Calculated properties

According to r²SCAN, a Pb dopant on a Si site (Pb$_{\mathrm{Si}}$) in zircon (ZrSiO$_4$) (remark: this charge state isn't settled) has a Bader charge on Pb for defect charge state q = +4 of 2.06 e, a Bader charge on Pb for defect charge state q = +3 of 2.11 e, a Bader charge on Pb for defect charge state q = 0 of 2.13 e, a Bader charge on Pb for defect charge state q = -1 of 1.66 e and a Bader charge on Pb for defect charge state q = -2 of 1.32 e.